DFT results

formula & symmetry & method & remark & result \\
\hline
Sr2NiRuO6 & Fm-3m & r2SCAN & - & highest magnetic moment on any atom 1.50 μ_B; net magnetization 0.39 T; modulus of the electron spin polarization P(EF) 100 %; energy change from FM to the most stable non-FM ordering 23 meV per magnetic atom \\
BaZn(SeO3)2 & P21/m & PBE & - & total magnetic moment per atom 0.00 Bohr magnetons per atom \\
Ag5Zn2Fe3O10 & C2/m & r2SCAN & the magnetic order is undecided & total magnetic moment per atom 0.14 Bohr magnetons per atom \\
Mg3CdSe4 & I-42m & HSEsol & - & total magnetic moment per atom 0.00 Bohr magnetons per atom \\